Simulation summary

Pt₂Co₇Ni (space group P3m1), under 20 GPa by DFT-r2SCAN -> net moment 1.37 μB per atom
Fe5RuPd4 (space group Cmmm), -3% biaxial strain in the (100) plane by v2-sregTM -> net moment 1.54 μB per atom
NiVO4 (space group C2/m) by DFT-PBEsol -> net moment 0.09 μB per atom
TaOsAgO₆ (space group P312) by rMS-RPBEl -> net moment 0.22 μB per atom
Fe₃Al (space group Fm-3m) by DFT-r2SCAN -> net moment 1.87 μB per atom [observed: saturation moment per atom = 1.3 μB]
FeIr₂Zn (space group P4/mmm), biaxial ε∥ = +3%, (001) plane by DFT-PBEsol -> net moment 0.00 μB per atom
CrGa (space group Pm-3m), +1.6% uniaxial strain along [111] by DFT-r2SCAN -> net moment 0.00 μB per atom
Ni₅Al (space group P4/mmm) by DFT (LDA) -> net moment 0.20 μB per atom
FeSi (space group P21/c) by DFT-PBEsol -> net moment 0.37 μB per atom [observed: FeSi (phase not stated): saturation moment per atom = 0.1 μB (5 K, disordered alloy, per Fe atom, magnetisation measurements)]
MoTiTe₄ (space group P2/m), in the unit cell of HfTiTe₄ by r²SCAN+rVV10 -> net moment 0.36 μB per atom
CoAg2 (space group I4/mmm) by DFT-r2SCAN -> net moment 0.63 μB per atom
Ba₂EuSb₂ (space group P-3m1) by WC -> net moment 1.40 μB per atom
NpCu₄Al₈ (space group I4/mmm), under biaxial strain of +4.5% in the (001) plane, other dimensions fixed by DFT-PBEsol (remark: doubtful) -> net moment 0.33 μB per atom
Li4CoN2 (space group Immm) by r²SCAN+rVV10 -> net moment 0.43 μB per atom
Co₃Ge₂S₂ (space group R-3m) by AM05 -> net moment 0.02 μB per atom
CaMnAsH (space group P4/nmm) by DFT (LDA) -> net moment 0.38 μB per atom
Co₂Ag₃Ru₃ (space group Amm2) by DFT-PBEsol -> net moment 0.31 μB per atom
TiVCo₄ (space group F-43m) by r²SCAN-L -> net moment 1.05 μB per atom
Lu2FeO4 (space group I4/mmm) by rMS-RPBEl -> net moment 0.35 μB per atom
V₂GaS₄ (space group I4₁/amd), +2% [110] uniaxial strain by DFT-HSE06 -> net moment 0.00 μB per atom
CoCu₃ (space group Pm-3m), ↑↑ spin arrangement by BEEF-vdW -> net moment 0.30 μB per atom
ScMn₂B₆ (space group Immm), AFM stacking of FM (110) layers by DFT-r2SCAN -> net moment 0.00 μB per atom
VAu₄ (space group C2/m) by AM05 -> net moment 0.00 μB per atom [observed: VAu4 (I4/m): saturation moment per atom = 0.2 μB (approximate, one of several experimental values)]
RuNiF₆ (space group R-3), in the unit cell of FeNiF₆ by AM05 -> net moment 0.50 μB per atom
VPt₃Se₆Te₂ (space group P3m1), +1% [11-20] uniaxial strain by r²SCAN+D3(BJ) -> net moment 0.13 μB per atom
CuFeBr2I2 (space group P1), -1% biaxial strain in the (010) plane by DFT-r2SCAN -> net moment 0.00 μB per atom
MnCu₃Zn₄ (space group P4/mmm) by DFT (LDA) -> net moment 0.32 μB per atom
FeCl₄ (space group I-42m) by DFT-r2SCAN -> net moment 0.80 μB per atom
CeCoAs2 (space group P4/nmm), on the lattice of CePdAs2 by DFT-PBEsol -> net moment 0.14 μB per atom
Co₃NiAl₄ (space group P3m1) by rVV10 -> net moment 0.45 μB per atom
Cs₂RuI₆ (space group Fm-3m), in the unit cell of Rb₂RuI₆ by SCAN+rVV10 -> net moment 0.22 μB per atom
UIr₂Ge₂ (space group I4/mmm), under biaxial strain of +3% in the (001) plane, other dimensions fixed by PBEsol+SOC (remark: not the ground state; doubtful) -> net moment 0.35 μB per atom